1. Fe6Ge2P (space group P-62m), (10-10) surface, 10.9 Å film: GGA-PBEsol surface energy per unit area 2.0 J/m^2
2. orthorhombic TiWB2 (space group Amm2, No. 38), neutral tungsten antisite on the titanium site, supercell of 28 atoms: MS-B86bl density of electronic states g(E) within roughly 0.4 eV on either side of the Fermi level 0.266 states/eV per atom
3. trigonal Ti12Al6CN5 (space group P-31m, No. 162): vdW-DF-cx (remark: doubtful: it includes the strain energy of another functional's geometry) enthalpy of mixing ΔH_mix from the P63/mmc end members Ti2AlN and Ti2AlC -5.453 meV atom⁻¹
4. tetragonal Cs2CaH4 (space group I4/mmm, No. 139), neutral missing hydrogen atom (1-fold site), 35-atom simulation cell, with respect to the elemental phases: r2SCAN+D3(BJ)-ATM (remark: doubtful: it includes the strain energy of another functional's geometry) energy of formation 1.2 eV
5. tetragonal KNaEuNbO5 (space group P4/nmm, No. 129), ruthenium on the niobium site, on 1 of 4 sublattice sites: GGA-PBEsol total spin magnetic moment of the cell 25 μ_B, largest local magnetic moment (spin contribution) 6.207 μ_B
6. YbZnSn (space group P63mc), (10-10) surface, 8.0 Å film: r2SCAN+SOC (remark: doubtful) density of electronic states g(E) within roughly 0.2 eV on either side of the Fermi level 3.556 states/eV per atom
7. monoclinic ordered Hf0.5Zr0.5AsS (space group C2, No. 5), phosphorus on the arsenic site, on 1 of 10 sublattice sites: r²SCAN cell length a 6.236 angstrom, unit cell dimension b 12.40 angstrom, c 3.623 angstrom, average nearest-neighbor distance at the 6-coordinate dopant site 2.691 angstrom, volumetric strain based on volume per atom -0.715 %
8. monoclinic Au3InSbBi (space group P2_1/m, No. 11), (010)-oriented surface, 4.1-Å-thick slab: GGA-PBEsol vacuum work function 4.4 eV
9. triclinic TaW2MoS8 (space group P1, No. 1), neutral missing sulfur atom (site 6 of 8), supercell of 24 atoms: r2SCAN+D3(BJ) average outward movement of the atoms coordinating the defect site -0.096 angstrom, maximum host-atom displacement Δr_max 0.116 angstrom
10. orthorhombic ordered Hg0.875Zn0.125Te (space group Amm2, No. 38), gold on the mercury site (site 2 of 4), on 1 of 14 sublattice sites: optB88-vdW (remark: doubtful: it includes the strain energy of another functional's geometry) ΔE_sub 0.5 eV
11. monoclinic Y5ScN6 (space group C2/m, No. 12): r²SCAN orientationally averaged effective hole mass (harmonic average) 0.385 m0
12. rhombohedral MgZn6Te7 (space group R3m, No. 160), aluminum on the zinc site (site 5 of 6), on 1 of 18 sublattice sites: r2SCAN+D4 computed maximum bandgap in the neighbourhood of the Fermi energy 1.658 eV, computed energy gap between occupied and unoccupied states 0.000 eV
13. rhombohedral MoCu5 (space group R32, No. 155): GGA-PBEsol magnetic moment 0.2 μB per atom
14. monoclinic ordered Al0.5Ga0.5GeSe (space group P2/m, No. 10): r2SCAN+D3(BJ) compression modulus 37 GPa
15. tetragonal MgZr2Rh (space group P4mm, No. 99), neutral missing magnesium atom, supercell of 32 atoms: GGA-PBEsol density of electronic states g(E) within roughly 0.4 eV on either side of the Fermi level 0.643 states/eV per atom
16. rhombohedral InGa2B2P5 (space group R3m, No. 160), germanium on the phosphorus site (site 5 of 5), on 1 of 15 sublattice sites: GGA-PBEsol ΔE_sub 1.3 eV
17. YRhPdIn (space group F-43m), (110) surface, 9.4 Å film: BLYP (remark: doubtful: it includes the strain energy of another functional's geometry) surface energy per unit area 0.6 J/m^2
18. L12 TaIr3 (space group Pm-3m, No. 221), rhodium on the iridium site, on 1 of 24 sublattice sites: optB88-vdW (remark: doubtful: it includes the strain energy of another functional's geometry) ΔE_sub 0.1 eV
19. orthorhombic Sc4PdGa3 (space group Pmm2, No. 25), niobium on the scandium site (next to 7 Ga), on 1 of 16 sublattice sites: HSEsol density of electronic states g(E) within roughly 0.4 eV on either side of the Fermi level 0.535 states/eV per atom
20. PdNi4 (space group I4/mmm): GGA-PBEsol polycrystalline shear wave velocity 3.065 km/s, ΘD (elastic) 454.9 K
21. tetragonal Pt2ZnGa2 (space group P4/mbm, No. 127): r2SCAN+SOC density of electronic states g(E) within roughly 0.2 eV on either side of the Fermi level 0.186 states/eV per atom
22. 4H-silver, (11-20)-oriented surface, 7.2-Å-thick slab: r²SCAN (remark: doubtful) density of electronic states g(E) within roughly 0.2 eV on either side of the Fermi level 0.193 states/eV per atom
23. Ta3W3Mo (space group R3m): GGA-PBEsol (remark: without LO-TO splitting) top zone-centre optical mode 224 cm^-1
24. trigonal CaCuAs (space group P31m, No. 157): mBEEF computed energy gap between occupied and unoccupied states 0.022 eV
25. tetragonal Co2PtNi (space group P4/mmm, No. 123), neutral nitrogen interstitial, 32-atom simulation cell, with respect to the elemental phases: r2SCAN+rVV10 energy of formation 0.6 eV
26. monoclinic CuIn2Se3Cl (space group Cm, No. 8), (010)-oriented surface, 10.2-Å-thick slab: GGA-PBEsol CBM depth below vacuum 4.6 eV
27. monoclinic In2F3 (space group C2/m, No. 12), (010)-oriented surface, 4.3-Å-thick slab: EV93 CBM depth below vacuum 3.0 eV
28. rhombohedral CdBr2 (cadmium bromide) (space group R-3m, No. 166): LDA volume 27 Å^3/atom
29. ScTeI (space group Pmmn): HISS computed min. direct gap 1.808 eV, orientationally averaged effective hole mass (harmonic average) 0.366 m0
30. tetragonal TaPt12Al3 (space group P4/mmm, No. 123): GGA-PBEsol density of electronic states g(E) within roughly 0.4 eV on either side of the Fermi level 0.437 states/eV per atom
31. monoclinic In2Ga4PAs5 (space group Cm, No. 8), neutral missing arsenic atom (site 3 of 5), supercell of 36 atoms: r²SCAN (remark: doubtful) total spin magnetic moment of the cell 0.452 μ_B, largest local magnetic moment (spin contribution) 0.047 μ_B
32. rhombohedral Li2SeI6 (space group R-3, No. 148), nanosheet, 2-layer-thick film: HSE06+D3 cleavage energy Ecl 0.1 J/m^2